DFT results

GaS, 2D sheet, 2L, parallel orientation, S eclipsing S | PBE+D4 | computed VBM–CBM gap: 2.26 eV